DFT results

When Na2SrSe2 in P-3m1 is calculated with MACE-MPA-0+D3(BJ) (machine-learned potential), the polycrystalline shear modulus in the Voigt-Reuss-Hill approximation is 21.08 GPa, the Hill-averaged Young's modulus is 52.90 GPa, the C11 is 64.96 GPa, the C12 is 22.77 GPa, the C13 is 23.51 GPa and the C33 is 54.56 GPa.

We ran DFT-LDA on cubic K2TaI6 in Fm-3m and found that its electronic density of states near the Fermi level (within about 0.2 eV) is 0.720 states/eV per atom.

We ran HSE06 hybrid DFT on TiCr3C2N2 in C2/m and found that its E_f is -0.1 eV atom⁻¹.

We ran DFT (PBEsol) on orthorhombic Mg2Cd2ZnSe5 in Imm2 and found that its longitudinal sound speed in the polycrystalline material is 4.013 km s⁻¹, its transverse acoustic velocity v_T in polycrystalline form is 1.902 km s⁻¹ and its θ_D from the mean sound velocity is 214.7 K.